First-principles data

formula; method; remark; binding energy of the free neutral atom to the sheet (positive if bound) [eV]
interstitial niobium within the layer of free-standing single-layer 2H-WS2; rev-vdW-DF2; "the same atoms are lower as another defect; not checked against measurements"; 2.31
an adatom of F on free-standing monolayer WSe2 (2H) under 2% biaxial tension; r2SCAN+rVV10; not checked against measurements; 1.55